| Crystal | Symmetry | Theory | Result |
|---|---|---|---|
| Ca2TaVO6 | P-1 | r2SCAN+U | elastic constant (C45) -2.5 GPa; elastic constant (C46) -1.0 GPa; elastic constant (C56) -2.1 GPa |
| C₂₄H₂₂N₄O₆ | P1̄ | r2SCAN+rVV10 | elastic constant (C24) 17.3 GPa; elastic constant (C25) 5.3 GPa; elastic constant (C26) 1.1 GPa; elastic constant (C34) 19.2 GPa; elastic constant (C35) 5.2 GPa; elastic constant (C36) 2.9 GPa |
| BaZnV₂O₇ | P2₁/c | r2SCAN | elastic constant (C44) 19.2 GPa; elastic constant (C55) 18.9 GPa; elastic constant (C66) 18.6 GPa; elastic constant (C15) -0.5 GPa; elastic constant (C25) -4.7 GPa; elastic constant (C35) 6.7 GPa |
| YAu₃Al | P2₁/m | r2SCAN | elastic constant (C44) 39.6 GPa; elastic constant (C55) 19.5 GPa; elastic constant (C66) 53.6 GPa; elastic constant (C15) -8.8 GPa; elastic constant (C25) 8.0 GPa; elastic constant (C35) 16.7 GPa |
| La₂Pt₆Ga | C2/m | r2SCAN | elastic constant (C46) -2.9 GPa |
| RbAlO₂ | Fd3̄m | r2SCAN | elastic constant (C11) 128 GPa; elastic constant (C12) 87.2 GPa; elastic constant (C44) 81.1 GPa |
| Ca₃AgGa₂ | P4/mmm | r2SCAN | elastic constant (C11) 64.6 GPa; elastic constant (C12) 29.2 GPa; elastic constant (C13) 31.4 GPa; elastic constant (C33) 61.9 GPa; elastic constant (C44) 34.5 GPa; elastic constant (C66) 38.1 GPa |
| Y₂Te | C2/m | r2SCAN+rVV10 | elastic constant (C46) 12.5 GPa |